GW (G0W0@r2SCAN) predicts that O4 Os1 Rb4 (C2/m) has a calculated bandgap of 2.60 eV.